Computed values

| formula | space group | system | theory | remark | result |
|---|---|---|---|---|---|
| K2TeAt6 | I4/m | - | DFT (LDA) | doubtful | hole effective mass m_h* harmonically averaged over directions 0.634 m0 |
| triclinic C₆H₁₁NO₂ | P1̄ | +1% uniaxial strain along [010] | r2SCAN+D3(BJ) | doubtful: a label or description may not fit the structure that was computed | hole effective mass m_h* harmonically averaged over directions 4.184 m0; uniaxial normal stress (compression negative) 0.093 GPa |
| triclinic C₂₈H₁₂F₄N₄O₂S₂ | P1̄ | at 2 GPa | r2SCAN+D3(BJ) | doubtful: the cell isn't fully relaxed | hole effective mass m_h* harmonically averaged over directions 1.060 m0 |
| trigonal AlPGeS | P3m1 | on the lattice of AlPSiS | r2SCAN+D3(BJ) | - | hole effective mass m_h* harmonically averaged over directions 0.452 m0; isotropic shear modulus μ (Hill approximation) 24.59 GPa; Hill Young's modulus E_H 62.13 GPa; c11 156.9 GPa; c12 37.73 GPa |
| rhombohedral ordered Rb₀.₇₅K₀.₂₅InSbH | R3m | - | DFT-PBEsol | doubtful | hole effective mass m_h* harmonically averaged over directions 0.132 m0 |
| trigonal Ga₂Al₄As₅P | P3m1 | - | DFT-PBEsol | - | hole effective mass m_h* harmonically averaged over directions 0.206 m0; median energy of optical excitations 4.102 eV |
| monoclinic Au₂CO₃ | P2₁/m | - | TASK | - | hole effective mass m_h* harmonically averaged over directions 1.510 m0 |
| monoclinic ordered In₀.₈Al₀.₂N | Cm | - | DFT-r2SCAN | - | hole effective mass m_h* harmonically averaged over directions 0.172 m0 |
| orthorhombic BiNS₂Cl₆ | Immm | - | HSE06+D3 | doubtful | hole effective mass m_h* harmonically averaged over directions 1.565 m0 |
| tetragonal Ag₂MgSiO₄ | I4̄ | at 8 GPa | WC | doubtful | hole effective mass m_h* harmonically averaged over directions 2.640 m0 |
| trigonal NaInHfF₆ (sodium indium hafnium fluoride) | P312 | +2% biaxial strain in the (10-10) plane | AK13 | - | hole effective mass m_h* harmonically averaged over directions 2.319 m0 |
| orthorhombic ordered GeSe₀.₅Te₀.₅ | Pmn2₁ | +1.2% biaxial strain in the (010) plane | rev-vdW-DF2 | - | hole effective mass m_h* harmonically averaged over directions 0.272 m0; strain energy per atom 1.878 meV atom⁻¹; mean in-plane stress (negative in compression) 0.979 GPa |